First-principles data

## AsBe₂P₃Sn₂ (space group C2, monoclinic)
hybrid DFT (HSE06) results
minimum vertical separation between the two lowest conduction bands near the CBM (HSE06, up to 5 eV): 0.05 eV

## Fm-3m Cu(111) on R-3m SnSb2Te4(0001)
r2SCAN+rVV10 results
shortest interfacial contact distance: 2.68 Å
interface dipole: 0.653 eV

## P63/mmc BaAgSb(0001) on P63/mmc K3P(0001)
r2SCAN+rVV10 with HSE06 band edges results
valence band offset (BaAgSb relative to K₃P): 0.793 eV
conduction band offset (BaAgSb relative to K₃P): 0.275 eV

## yttrium disilicide (10-10) [P6/mmm]/carbon(0001) [P6₃/mmc] stack
r2SCAN+rVV10 results
work of separation: 0.323 J m⁻²
shortest interfacial contact distance: 3.44 Å
contact potential: 0.213 eV